First-principles data

## Ba4NiO5 (space group #71)
DFT-r2SCAN results
E_form: -2.5 eV atom⁻¹

## RbNa7(C2O4)4 (space group #1)
r2SCAN+rVV10 results
E_form: -1.7 eV atom⁻¹

## Sc2Hf4TiTaN10 (space group #8)
DFT-r2SCAN results
E_form: -1.8 eV atom⁻¹

## Rb4P3 (space group #63)
r2SCAN+rVV10 results
E_form: -0.5 eV atom⁻¹

## MgHf2O5 (space group #63)
DFT-r2SCAN results
E_form: -3.6 eV atom⁻¹

## InTaF8 (space group #83)
r2SCAN+rVV10 results
E_form: -3.0 eV atom⁻¹

## LaAl3C3 (space group R3m)
DFT-r2SCAN results
E_form: -0.2 eV atom⁻¹

## Y2NiSb2 (space group I-42d)
r2SCAN+rVV10 results
E_form: -1.1 eV atom⁻¹

## Ru3B (space group #193), treated as non-magnetic
DFT-r2SCAN results
E_form: 0.1 eV atom⁻¹

## Zr2PbN (space group #194)
DFT-r2SCAN results
E_form: -1.1 eV atom⁻¹

## Ti2TaW2C5 (space group #166)
DFT-r2SCAN results
E_form: -0.5 eV atom⁻¹

## Ti22N29 (space group #12)
DFT-r2SCAN results
E_form: -1.6 eV atom⁻¹

## Zr3Nb2Ga3B (space group #193)
DFT-r2SCAN results
E_form: -0.6 eV atom⁻¹

## Pd7Se6 (space group #221)
DFT-r2SCAN results
E_form: -0.4 eV atom⁻¹

## La12OCl34 (space group #6)
DFT-r2SCAN results
E_form: -2.8 eV atom⁻¹

## Cu2O (space group #67)
r2SCAN+U+rVV10 results
E_form: -0.5 eV atom⁻¹
expt.: Cu2O (cubic, Pn-3m): formation enthalpy = -171 kJ/mol